Calculated properties

Crystal & Space group & System & Functional & Remark & Result \\
\hline
Ge3Al5 & Cmmm & - & DFT (LDA) & - & formation energy from the elements 0.10 eV atom⁻¹ \\
CaAgSi$_3$ & I4mm & - & DFT (r2SCAN) & - & mass density 4.121 g/cm3; mean nearest-neighbor separation 2.630 angstrom; lattice constant a 4.278 angstrom; c-axis length 10.23 angstrom; Ag-site bond length averaged over the 5 nearest neighbours 2.539 angstrom \\
CrPb$_2$ & I4/mmm & - & LAK & not the ground state & total magnetic moment per atom 1.29 μB/atom \\
HfTe & I4$_1$md & +2.25% shear strain between [110] and [001] & HSE12s & - & calculated band gap 0.00 eV \\
CaSb$_2$HfO$_6$ & R3 & on the lattice of CaSb2TiO6 & hybrid DFT (HSE06) & - & calculated min. direct gap 4.108 eV \\
AlPSiS & P3m1 & - & r2SCAN+D3(BJ) & - & formation energy from the elements -0.62 eV atom⁻¹ \\
In$_3$AlN$_2$As$_2$ & C2 & - & DFT (r2SCAN) & without LO-TO splitting & highest-frequency Γ mode without LO–TO splitting 650 cm-1 \\
Ti4PtLi & P4/mmm & - & DFT (r2SCAN) & - & density of electronic states g(E) within roughly 0.2 eV on either side of the Fermi level 0.542 states/eV per atom \\
AlInGa4P2Sb4 & Cm & - & DFT-PBEsol & - & formation energy from the elements -0.11 eV atom⁻¹ \\
In$_4$SnO$_8$ & C2/m & - & DFT-PBEsol & - & bulk modulus 61 GPa \\
BaZn$_2$Al & R$\bar{3}$m & - & DFT (r2SCAN) & - & bulk resistivity at room temperature 39.7 μΩ cm \\
In$_4$N$_2$PAs & Pm & - & DFT (r2SCAN) & - & density of electronic states g(E) within roughly 0.2 eV on either side of the Fermi level 0.132 states/eV per atom \\
Ta$_3$ZrW$_2$ & P4/mmm & +1% uniaxial strain along [001] & DFT (r2SCAN) & - & density of electronic states g(E) within roughly 0.2 eV on either side of the Fermi level 0.928 states/eV per atom; E(ε) − E(0) 0.993 meV atom⁻¹; stress along the uniaxial loading direction (positive for tension) 1.940 GPa \\
NbRuP & F-43m & - & DFT (r2SCAN) & - & calculated band gap 0.46 eV \\
BaZnCO$_3$F$_2$ & P6$_3$/m & - & DFT-PBEsol & - & lowest ω$_{opt}$(Γ) (< 0 if imaginary) 65.21 cm-1; mean electronic dielectric constant ε$_∞$ 3.003; isotropically averaged refractive index n(λ → ∞) 1.733; Δn (n$_e$ − n$_o$) -0.116 \\
chalcopyrite CuGaSe2 & I-42d & +1.6% uniaxial strain along [100], other dimensions held & hybrid DFT (HSE06) & - & mean nearest-neighbor separation 2.442 angstrom; shortest Se–X distance (X in the first shell) 2.438 angstrom; maximum first-shell Se–neighbour separation r$_{max}$ 2.454 angstrom \\